Simulation summary

WNbAlMgN4 (space group No. 156) was studied in DFT-HSE06, where its calculated lowest direct bandgap equals 1.07 eV.